Simulation summary

Within r²SCAN, Hf$_5$Si$_3$/Si (001), with interfacial Au is found to have an interface energy of 0.81 J/m².
NbC/GaN (10-10) was studied in r²SCAN, where its interface energy equals 1.47 J/m².
Within r²SCAN, NiGe/6H-SiC (0001) is found to have an interface energy of 1.62 J/m².
Within r²SCAN, MoSi$_2$/Si (110), with interfacial Se is found to have an interface energy of 1.64 J/m².
Within r²SCAN, YAu/AlN (0001) is found to have an interface energy of 1.09 J/m².
ScGa on InP(001) was studied in r²SCAN, where its interface energy equals -0.33 J/m².
Within r²SCAN, YNi$_3$/AlGaN$_2$ (000-1) is found to have an interface energy of 1.04 J/m².
Within r²SCAN, SrVO$_3$/ZnO (0001) is found to have an interface energy of 0.67 J/m².
VNi$_2$/ZnTe (001) was studied in r²SCAN, where its interface energy equals 1.33 J/m².
Within r²SCAN, Ni$_3$Sn$_4$/AlGaN$_2$ (10-10) is found to have an interface energy of 1.92 J/m².
ZrSi$_2$/ZnTe (001) was studied in r²SCAN, where its interface energy equals 0.23 J/m².
V2B3 on Ge(001) was studied in r²SCAN, where its interface energy equals 1.91 J/m².
V3B2 on β-Ga2O3(010) was studied in r²SCAN, where its interface energy equals 2.11 J/m².
Within r²SCAN, VGe2 on GaN(000-1) is found to have an interface energy of 1.75 J/m².
Within r²SCAN, Nb/Ge (001) is found to have an interface energy of 0.34 J/m².
Within r²SCAN, RhBi/BAs (001) is found to have an interface energy of 0.52 J/m².
Within r²SCAN, Pb/AlN (10-10) is found to have an interface energy of 2.10 J/m².
Au$_5$Sn/CdSe (0001) was studied in r²SCAN, where its interface energy equals 0.26 J/m².
RhSi/Si (110), with interfacial Au was studied in r²SCAN, where its interface energy equals 1.09 J/m².
Within r²SCAN, MoP on Ga2AsSb(001) is found to have an interface energy of 1.15 J/m².
Within r²SCAN, MgRh/AlP (001) is found to have an interface energy of 0.24 J/m².
TiSi/β-Ga$_2$O$_3$ (001) was studied in r²SCAN, where its interface energy equals -3.13 J/m².
Within r²SCAN, HfAl$_3$/β-Ga$_2$O$_3$ (-201) is found to have an interface energy of -2.96 J/m².
La$_3$Sn$_7$/AlSb (001) was studied in r²SCAN, where its interface energy equals -0.19 J/m².